When Na1 Np1 O6 Ra2 (Fm3̄m, cubic) is calculated with r2SCAN shifted to the HSE06 gap, the direct absorption edge (α = 10 μm⁻¹) is 4.24 eV, the α at 589 nm (direct transitions only) is 0.00 per μm and the theoretical maximum power conversion efficiency of a 0.5 μm thick solar cell from direct absorption is 0.7 %.
We ran r2SCAN+rVV10 shifted to the HSE06 gap on vacancy-ordered double perovskite Cs2PtCl6 (Fm-3m) and found that its direct absorption edge (α = 10 μm⁻¹) is 4.13 eV, its α at 589 nm (direct transitions only) is 0.00 per μm and its theoretical maximum power conversion efficiency of a 0.5 μm thick solar cell from direct absorption is 0.7 %.
We ran r2SCAN shifted to the HSE06 gap on CuPdF5 (Immm) and found that its direct absorption edge (α = 10 μm⁻¹) is 1.75 eV and its theoretical maximum power conversion efficiency of a 0.5 μm thick solar cell from direct absorption is 21.3 %.